Within r²SCAN+U+rVV10, ZnMoO4 (C2/m) is found to have a volumetric mass density of 4.71 g/cm3 and an E_hull (compound itself excluded from the hull) of 47 meV atom⁻¹. As measured, ZnMoO4 (P-1) has a density of 4.34 g/cm³.
Within r²SCAN+rVV10, a (101)-oriented surface of orthorhombic Ca2Cu3O5 (calcium copper oxide) (Cmmm, orthorhombic) (remark: may be polar) is found to have a surface energy per unit area of 1.32 J/m².
monoclinic zinc pyroarsenate (C2/c, monoclinic) was studied in r²SCAN+U, scaled to measurement, where its Mn²⁺ emission energy (r2SCAN+U) equals 1.79 eV.
magnetite (triiron tetraoxide) (Fd-3m, cubic) was studied in r²SCAN, where its volumetric mass density equals 5.28 g/cm3, its E_hull (compound itself excluded from the hull) equals -31 meV atom⁻¹, its cohesive energy (E_coh) equals 5.26 eV per atom and its electronic density of states at the Fermi level N(E_F) equals 0.45 per eV per atom. As measured, it has a density of 5180 kg/m³ (cubic, 293 K) and a cohesive energy of 3364 kJ/mol (standard enthalpy of atomisation at 298 K).
a trigonal BaGeTeO6(11-22) slab (P312, trigonal) was studied in r²SCAN, where its ionization energy equals 6.57 eV.
Within HSE06, Ca6ScCr(BO3)6 (R-3) is found to have a calculated lowest direct bandgap of 5.47 eV, a volumetric mass density of 3.26 g/cm3 and an E_hull (compound itself excluded from the hull) of 27 meV atom⁻¹.
CrBe16Sn7Ge8As32 (P-4) was studied in r²SCAN, where its V/N equals 20.8 Å^3/atom.
Within r²SCAN, a tetragonal intermetallic Sc3Ni2(310) slab (P4/mbm, tetragonal) (ISPIN = 1) is found to have a surface energy per unit area of 1.41 J/m².
Within HSE06, Ag2CdGeS4 (Pmn21) is found to have a V/N of 23.3 Å^3/atom.
tetragonal Pr2MgSi2 (praseodymium magnesium silicide) (P4/mbm, tetragonal) was studied in r²SCAN (remark: 4f moments left out), where its net spin moment equals 0.00 μB/atom.
A (01-18)-oriented surface of rhombohedral BaHf4Se8 (barium hafnium selenide) (R-3m, rhombohedral) was studied in r²SCAN+rVV10, where its surface energy per unit area equals 0.48 J/m².
orthorhombic HfTa2C3 (hafnium tantalum carbide) (Immm, orthorhombic) was studied in r²SCAN, where its surface energy of the easiest face's energetically favored termination at the upper limit of the C chemical potential equals 1.79 J/m² and its work function of the most stable termination of the lowest-energy surface in the C-rich limit equals 3.34 eV.
orthorhombic KLiBi2S4 (potassium lithium bismuth sulfide) (Cmcm, orthorhombic) was studied in HSE06, where its calculated band gap equals 1.47 eV.
Within GGA-PBEsol, orthorhombic intermetallic La2Ag5Al5 (Pmmm, orthorhombic) is found to have a shear modulus of elasticity of 52 GPa and a Young's modulus (Y) of 132 GPa.
Within r²SCAN+rVV10, tetragonal ZnBeO2 (zinc beryllium oxide) (I-42d, tetragonal) is found to have a calculated band gap of 3.35 eV.
Within r²SCANh, rhombohedral Ti15MoS32 (titanium molybdenum sulfide) (R-3m, rhombohedral) (ISPIN = 1) is found to have a calculated band gap of 0.00 eV.